First-principles data

crystal  space group  theory  density of states within about 0.4 eV of the Fermi level [states/eV per atom]
rock-salt HfN  Fm-3m, no. 225  HSE06  0.256